First-principles data

Task: estimate the r2SCAN result for a gadolinium atom occupying an yttrium lattice site (Gd_{Y}) (next to 2 As and 4 Se) in Y4AsSe3 (Pm-3m, cubic) (1 in 16) (remark: doubtful: it includes the strain energy of another functional's geometry).
Answer: substitution energy 0.07 eV

Q: What does rev-vdW-DF2 give for Sb substituting for Te (3-fold site) in rhombohedral Bi2Te3 (R-3m) (1 in 21)?
A: The substitution energy is 0.86 eV.

Task: estimate the HSE06 result for a carbon atom occupying a nitrogen lattice site (C_{N}) (next to 2 Al, 1 Ga and 3 Sc) in Sc2Ga3AlN6 (C2/m, monoclinic) (1 in 18) (remark: doubtful: it includes the strain energy of another functional's geometry).
Answer: substitution energy 4.43 eV

Q: What does r2SCAN give for a magnesium atom occupying an indium lattice site (Mg_{In}) in Ir3InB (R-3m, rhombohedral) (1 in 7)?
A: The substitution energy is -1.02 eV.

Task: estimate the PBEsol result for a carbon atom occupying a boron lattice site (C_{B}) in Ba2Pd6BAs (R-3m, rhombohedral) (1 in 4).
Answer: substitution energy 1.47 eV

Task: estimate the LDA result for a selenium atom occupying an oxygen lattice site (Se_{O}) in scheelite-type CaMoO4 (I41/a, tetragonal) (1 in 16) (remark: doubtful: it includes the strain energy of another functional's geometry).
Answer: substitution energy 5.09 eV

Task: estimate the SCAN result for an indium atom occupying an aluminum lattice site (In_{Al}) in Al2Se3 (I41md, tetragonal) (1 in 16) (remark: doubtful: it includes the strain energy of another functional's geometry).
Answer: substitution energy 0.93 eV

Q: What does PBEsol give for Cu substituting for Co in ScCoIn5 (P4/mmm) (1 in 4) (remark: doubtful)?
A: The substitution energy is 0.47 eV.

Q: What does MACE-MPA-0 (machine-learned potential) give for a titanium atom occupying a tin lattice site (Ti_{Sn}) in ilmenite-type CaSnO3 (1 in 8)?
A: The substitution energy is -3.89 eV.

Task: estimate the PBEsol result for a chromium atom occupying a niobium lattice site (Cr_{Nb}) in A15 Nb3Sn (1 in 24).
Answer: substitution energy 0.75 eV

Task: estimate the N12 result for Si substituting for C (site 2 of 2) in Zr5NbC6 (C2/m) (1 in 18).
Answer: substitution energy 1.98 eV

Task: estimate the r2SCAN result for a palladium atom occupying a cobalt lattice site (Pd_{Co}) in Co2B (I4/mcm, tetragonal) (1 in 16) (remark: doubtful).
Answer: substitution energy 0.96 eV

Task: estimate the r2SCAN result for a strontium atom occupying an yttrium lattice site (Sr_{Y}) in YP5 (P21/m, monoclinic) (1 in 6).
Answer: substitution energy 1.33 eV

Q: What does N12 give for a phosphorus atom occupying a sulfur lattice site (P_{S}) in MoSCl3 (P-1, triclinic) (1 in 8) (remark: doubtful: it includes the strain energy of another functional's geometry)?
A: The substitution energy is 0.17 eV.

Task: estimate the PBEsol result for a strontium atom occupying a calcium lattice site (Sr_{Ca}) in CaCuIn2 (Cmcm, orthorhombic) (1 in 8).
Answer: substitution energy 0.17 eV

Q: What does r2SCAN give for a lithium atom occupying a silver lattice site (Li_{Ag}) in PdAu4Ag4 (I4/mmm, tetragonal) (1 in 12)?
A: The substitution energy is -0.92 eV.

Q: What does BEEF-vdW give for a barium atom occupying a lanthanum lattice site (Ba_{La}) in Rb2LaOsO6 (Fm-3m, cubic) (1 in 4)?
A: The substitution energy is 2.56 eV.

Task: estimate the HSE06+D3(BJ) result for an antimony atom occupying a niobium lattice site (Sb_{Nb}) in 2H-NbS2 (1 in 8) (remark: doubtful: it includes the strain energy of another functional's geometry).
Answer: substitution energy 4.56 eV

Task: estimate the r2SCAN+D4 result for a silicon atom occupying a phosphorus lattice site (Si_{P}) (site 1 of 4) in Ga5AlP6 (Pmm2, orthorhombic) (1 in 12).
Answer: substitution energy 2.49 eV

Task: estimate the MACE-MPA-0 (machine-learned potential) result for a bismuth atom occupying a tellurium lattice site (Bi_{Te}) (next to 1 Cd and 3 Hg) in Cd3HgS2Te2 (R3m, rhombohedral) (1 in 8).
Answer: substitution energy 1.11 eV

Q: What does r2SCAN+SOC give for P substituting for Te (site 1 of 2) in SrSn2Te3 (C2/m) (1 in 15) (remark: doubtful: it includes the strain energy of another functional's geometry)?
A: The substitution energy is 1.41 eV.

Task: estimate the PBEsol result for a lutetium atom occupying a scandium lattice site (Lu_{Sc}) (site 1 of 3) in Sc3Zr (C2/m, monoclinic) (1 in 24).
Answer: substitution energy 0.08 eV

Task: estimate the r2SCAN result for Mo substituting for Ta in Ta2Ni3Zn (P63/mmc) (1 in 12).
Answer: substitution energy 0.36 eV

Task: estimate the PBEsol result for a substitutional copper impurity (Cu_{Al}) in hexagonal close-packed Al (1 in 36).
Answer: substitution energy -0.01 eV

Q: What does PET-OMat-S (machine-learned potential) give for Co substituting for Rh in Rh2ZnGe (P4/mmm) (1 in 16)?
A: The substitution energy is 0.85 eV.

Task: estimate the MACE-MPA-0 (machine-learned potential) result for a silicon atom occupying a germanium lattice site (Si_{Ge}) in Ni5CuGe2 (Pbam, orthorhombic) (1 in 8).
Answer: substitution energy -0.59 eV

Task: estimate the HSE06 result for a thallium atom occupying a silicon lattice site (Tl_{Si}) (site 1 of 2) in beta-B3Si (1 in 16) (remark: doubtful: the cell isn't fully relaxed).
Answer: substitution energy 3.00 eV

Task: estimate the LDA result for a copper atom occupying a gold lattice site (Cu_{Au}) in Ti4AuC2As (P-6m2, hexagonal) (1 in 4) (remark: doubtful: it includes the strain energy of another functional's geometry).
Answer: substitution energy 1.06 eV

Task: estimate the HSE06 result for C substituting for N (site 2 of 5) in Ga2Al4N5As (Cm) (1 in 10) (remark: doubtful: it includes the strain energy of another functional's geometry).
Answer: substitution energy 2.24 eV

Task: estimate the r2SCAN result for Li substituting for Co in B2 CoAl (Pm-3m) (1 in 16).
Answer: substitution energy 1.11 eV

Q: What does r2SCAN give for a zirconium atom occupying a niobium lattice site (Zr_{Nb}) in NbVF6 (Fm-3m, cubic) (1 in 4) (remark: not the ground state)?
A: The substitution energy is -4.20 eV.

Q: What does r2SCAN+rVV10+SOC give for an antimony atom occupying a selenium lattice site (Sb_{Se}) (3-fold site) in In2ZrSe3 (P21/m, monoclinic) (1 in 12)?
A: The substitution energy is 1.92 eV.